Computed values

Task: estimate the DFT (r2SCAN) result for monoclinic NbGaO2 (P21/m).
Answer: atomic volume 15 A^3/atom

Task: estimate the r2SCAN+rVV10 result for Ge3As6S (P21/c).
Answer: atomic volume 24 A^3/atom